Computed values

formula	symmetry	system	theory	remark	result	experimental value
Im-3m Mo(111) on Pnma Sb2Se3(100)	-	-	r²SCAN+rVV10 with HSE06 band edges	this method failed a lab check: a barrier's change between two metals on one substrate	n-SBH 0.816 eV; p-SBH 0.525 eV	-
Si0.9375Ge0.0625/Si0.1875Ge0.8125 on Si0.625Ge0.375(001)	-	-	HSE06 + spin-orbit coupling	-	conduction band offset ΔE$_{c}$ (positive if lower in the first layer) 0.489 eV; valence band offset ΔE$_{v}$ (positive if lower in the second layer) -0.628 eV; calculated energy gap of the first layer 0.892 eV; calculated energy gap of the second layer 0.753 eV	-
CuSi2N3	Cmc21	-	HSE06 hybrid DFT	-	calculated VBM–CBM gap 3.48 eV	-
P4/nmm BiOI(001) on P4/nmm SnO(001)	-	-	r²SCAN+rVV10 with HSE06 band edges	-	valence band offset ΔE$_{v}$ (positive if lower in the substrate) -2.54 eV; conduction band offset ΔE$_{c}$ (positive if lower in the substrate) -0.767 eV	-
R-3m B$_{6}$As(10-11) grown on Fm-3m PbS(110)	-	-	r²SCAN+rVV10 with HSE06 band edges	-	valence band offset ΔE$_{v}$ (positive if lower in the substrate) -1.59 eV; conduction band offset ΔE$_{c}$ (positive if lower in the substrate) 1.36 eV	-
Gd in contact with CdSe(000-1)	-	-	r2SCAN meta-GGA	-	interface energy per unit area -3.25 J/m²	-
Si$_{0.40625}$Ge$_{0.59375}$/Si$_{0.5}$Ge$_{0.375}$Sn$_{0.125}$, strained to Si (110)	-	-	HSE06 + spin-orbit coupling	-	valence band offset ΔE$_{v}$ (positive if lower in the second layer) -0.176 eV; calculated energy gap of the first layer 0.616 eV	-
Fe4 Sb4 Sc1 Ti3	P-43m	-	r2SCAN meta-GGA	-	maximum atomic magnetic moment μ$_{max}$ 2.13 μB; saturation magnetization 0.25 T; magnitude of the spin polarization at the Fermi level 79 %	-
Sc$_{2}$O$_{3}$(110)–Ir(001) interface	-	-	r²SCAN+rVV10	-	interlayer distance at the interface 1.61 angstrom	-
Cu1 Li1 S1	P6$_{3}$/mmc	-	r2SCAN meta-GGA	-	calculated VBM–CBM gap 1.31 eV	Cu1 Li1 S1 (phase not stated): optical gap 2.0 eV (indirect transition assumed, sputtered film, optical transmission and reflection)
In$_{0.125}$Ga$_{0.875}$As$_{0.8125}$P$_{0.1875}$/In$_{0.125}$Al$_{0.875}$P, strained to GaAs (001)	-	-	HSE06 + spin-orbit coupling	-	conduction band offset ΔE$_{c}$ (positive if lower in the first layer) -0.134 eV; valence band offset ΔE$_{v}$ (positive if lower in the second layer) 0.781 eV; calculated energy gap of the first layer 1.30 eV; calculated energy gap of the second layer 1.95 eV	-
Pmc21 InGaN2(010) [wurtzite (10-10)] on Pmc21 AlInN2(010) [wurtzite (10-10)]	-	-	r²SCAN+rVV10	-	work of interfacial separation 3.81 J/m²; minimum distance across the interface d$_{min}$ 2.15 angstrom; interface dipole Δ 0.105 eV	-
Zr3BeB5	P-62m	-	r2SCAN meta-GGA	-	B$_{0}$ 220 GPa	-
P42/mnm SnO2(100) on Cmcm Sr2Ta2O7(010)	-	-	r²SCAN+rVV10	-	work of interfacial separation 0.519 J/m²; minimum distance across the interface d$_{min}$ 2.56 angstrom; interface dipole Δ 0.145 eV	-
LuScO3	P63cm	-	r2SCAN meta-GGA	-	density 6.89 g/cm^3; formation energy ΔE$_{cp}$ relative to the most competing phases 45 meV per atom; cohesive energy (E$_{coh}$) 7.19 eV per atom	-
Fm-3m CaF$_{2}$(110) on top of Pnma YFeO$_{3}$(001), fit 2	-	-	r²SCAN+rVV10	-	work of interfacial separation 1.25 J/m²; minimum distance across the interface d$_{min}$ 2.23 angstrom; interface dipole Δ -1.46 eV	-
Fd-3m ZnCr2O4(110) on F-43m InP(110)	-	-	r²SCAN+rVV10 with HSE06 band edges	-	valence band offset ΔE$_{v}$ (positive if lower in the substrate) -0.954 eV; conduction band offset ΔE$_{c}$ (positive if lower in the substrate) 1.92 eV	-
In$_{0.5}$Ga$_{0.5}$As/In$_{0.625}$Al$_{0.375}$P, strained to InP (001)	-	-	HSE06 + spin-orbit coupling	-	conduction band offset ΔE$_{c}$ (positive if lower in the first layer) 0.793 eV; valence band offset ΔE$_{v}$ (positive if lower in the second layer) 0.492 eV; calculated energy gap of the first layer 0.652 eV; calculated energy gap of the second layer 1.94 eV	-
film of P6$_{3}$/mmc Ru(10-11) on Pmc2$_{1}$ AlInN$_{2}$(010) [wurtzite (10-10)]	-	-	r²SCAN+rVV10 with HSE06 band edges	this method failed a lab check: a barrier's change between two metals on one substrate	n-SBH 0.480 eV; p-SBH 2.04 eV	-
Sc in contact with BP(001)	-	-	r²SCAN with HSE06 band edges	this method failed a lab check: a barrier's change between two contacts on one III–V crystal; this method failed a lab check: a barrier's change between two nitrides or other such compounds on Si or Ge	n-SBH 1.00 eV; p-SBH 0.947 eV	-
LaScO$_{3}$(100)–CuPd(110) interface	-	-	r²SCAN+rVV10	this method failed a lab check: a work of adhesion's change between two substrates	work of separation (WoS) 1.38 J/m²; work of adhesion (lesser of the work of separation and twice the metal surface energy) 1.38 J/m²; θ$_{c}$ 107 degrees	-
P6$_{3}$/mmc Ti$_{3}$Al(0001) on top of Fd-3m Si(111)	-	-	r²SCAN+rVV10	this method failed a lab check: work of separation	work of interfacial separation 3.55 J/m²	-
Zr6Re6AlSi5	P-62m	-	r2SCAN meta-GGA	-	V/N 16.2 Å³ per atom	-
C1 Sc1 Si1 Tc2	Cmcm	partner: GaN(10-10), face: (0 1 0)	r²SCAN+rVV10 with HSE06's edges	-	r2SCAN+rVV10 n-type SBH with GaN(10−10) using band edges from HSE06 1.46 eV; Φ$_{Bp}$ at the GaN(10−10) interface (r2SCAN+rVV10, HSE06 band edges) 1.79 eV	-